DFT results

r2SCAN run on Hf3Sn2S2Se8 (No. 164), Ga_Sn defect, 1 in 6 (remark: doubtful: the moment doesn't fit the electron count, so bands are partly filled on this k-mesh) finished: total spin moment m_s of the cell = 0.663 μB, maximum local spin moment = 0.131 μB